Y4Ir7Ge6 in Im-3m, neutral Ir interstitial, 34-atom cell, from the pure elements
functional: optB88-vdW
remark: doubtful: it includes the strain energy of another functional's geometry
E_form: 4.8 eV

Ti2NbMo3N6 in R3, W substituting for Ti (site 1 of 2), 1 in 8
functional: HSE06
remark: doubtful
substitution energy: 2.9 eV

triclinic LaZnGa3 in P-1, no. 2, neutral vacant gallium site (VGa) (5-fold site), supercell of 30 atoms
functional: r2SCAN
largest host-atom relaxation distance: 0.202 Å

tetragonal WV2O6 in P4_2/mnm, no. 136, tin incorporated on the vanadium sublattice (Sn(V)), sublattice concentration 1/8
functional: SOGGA
remark: doubtful: it includes the strain energy of another functional's geometry
substitution energy: 2.5 eV